First-principles data

Q: What does r2SCAN+U give for YPtCrO5 in P-1?
A: The cell volume per atom is 10.9 Å^3/atom.

Q: What does DFT-r2SCAN give for Pb2FeRuO6 in C2/m?
A: The total magnetic moment per atom is 0.00 μB/atom.

Q: What does DFT-HSE06 give for Mn2O2(BO3) in Cmcm?
A: The E_form is -1.84 eV atom⁻¹.

Q: What does DFT-r2SCAN give for CuZr2MoN4 in Cm (no spin)?
A: The E_form is -1.08 eV atom⁻¹.

Task: estimate the r2SCAN+rVV10 result for GeTaWS7 in P-1.
Answer: volumetric mass density 5.10 g/cm3, energy relative to competing phases 61 meV atom⁻¹, E_coh 4.95 eV atom⁻¹ and total density of states (TDOS) at E_F 0.22 per eV per atom

Q: What does DFT-r2SCAN give for Pr2MnCoC2 in P42/mcm?
A: The volumetric mass density is 6.50 g/cm3, the energy relative to competing phases is 37 meV atom⁻¹ and the total density of states (TDOS) at E_F is 0.44 per eV per atom.

Task: estimate the DFT-r2SCAN result for Ca5Fe2(CO3)8 in P1.
Answer: shear elastic modulus 29 GPa and elastic modulus 75 GPa

Q: What does r2SCAN+rVV10 give for ZrWO5 in Cc?
A: The volumetric mass density is 6.91 g/cm3, the energy relative to competing phases is 86 meV atom⁻¹ and the E_coh is 6.97 eV atom⁻¹.

Q: What does DFT-r2SCAN give for Sc2Co3Ni5 in R-3m?
A: The cell volume per atom is 12.8 Å^3/atom.

Q: What does spin-polarised G0W0 from HSE06 (with r2SCAN+U's spin-orbit coupling added) give for Sr2Cu3O5 in Immm?
A: The conduction band edge spin splitting (HSE06+G0W0 with SOC) is 0.00 eV, the SOC-corrected G₀W₀ bandgap (HSE06 starting point) is 3.22 eV and the E(lowest empty d) − E_CBM (G₀W₀/HSE06 + SOC) is 0.00 eV.

Task: estimate the DFT-r2SCAN result for CoPtSi in Pnma.
Answer: total magnetic moment per atom 0.23 μB/atom

Task: estimate the DFT-r2SCAN result for NiPt in R-3m.
Answer: volumetric mass density 15.74 g/cm3, energy relative to competing phases 19 meV atom⁻¹, E_coh 5.28 eV atom⁻¹ and total density of states (TDOS) at E_F 0.61 per eV per atom